DFT results

Calculations on Mg at the Ca position (site 2 of 2) in two-layer pseudowollastonite (calcium metasilicate) (1 in 6) with DFT (r2SCAN) yield a lattice parameter a of 11.67 Å, a unit-cell parameter b of 6.840 Å, a c-axis lattice parameter of 10.54 Å and a ΔV_atom/V_atom of -1.569 %.
With DFT (r2SCAN), we obtain for Nb substituting for Ta in TaB [Cmcm] (12.5% Nb) a lattice parameter a of 3.283 Å, a unit-cell parameter b of 8.693 Å, a c-axis lattice parameter of 3.154 Å, a ⟨d_NN⟩ (dopant site, 7-fold coordination) of 2.431 Å and a ΔV_atom/V_atom of 0.216 %.
Calculations on F at the O position (4-fold site) in Na2SiTeO6 [R3] (1 in 24) with hybrid DFT (HSE06) yield a lattice parameter a of 5.014 Å, a c-axis lattice parameter of 15.92 Å and a ΔV_atom/V_atom of 1.683 %.
Calculations on Sn at the In position in Ba2RuInO6 [Fm-3m] (1 in 4) with DFT (r2SCAN) (remark: not the ground state) yield a lattice parameter a of 8.200 Å, a ⟨d_NN⟩ (dopant site, 6-fold coordination) of 2.073 Å and a ΔV_atom/V_atom of -0.561 %.
With DFT (r2SCAN), we obtain for In at the Al position in Mn2CoAl [F-43m] (1 in 8) a lattice parameter a of 5.937 Å, a ⟨d_NN⟩ (dopant site, 8-fold coordination) of 2.650 Å and a ΔV_atom/V_atom of 1.551 %.
With DFT (r2SCAN), we obtain for Cd at the Ag position (11-fold site) in YAg6Al4 [P-6m2] (1 in 18) a lattice parameter a of 7.385 Å, a c-axis lattice parameter of 4.244 Å, a ⟨d_NN⟩ (dopant site, 11-fold coordination) of 2.918 Å and a ΔV_atom/V_atom of 0.735 %.
Calculations on Zn at the Ga position (site 3 of 3) in LaGa3 [C2/m] (1 in 24) with DFT (r2SCAN) yield a lattice parameter a of 11.52 Å, a unit-cell parameter b of 4.261 Å, a c-axis lattice parameter of 7.298 Å, a ⟨d_NN⟩ (dopant site, 5-fold coordination) of 2.598 Å and a ΔV_atom/V_atom of -0.235 %.
Calculations on Ge at the Si position in HfRu2Si2 [I4/mmm] (1 in 10) with DFT (r2SCAN) yield a lattice parameter a of 4.076 Å, a c-axis lattice parameter of 9.294 Å, a ⟨d_NN⟩ (dopant site, 5-fold coordination) of 2.395 Å and a ΔV_atom/V_atom of 0.708 %.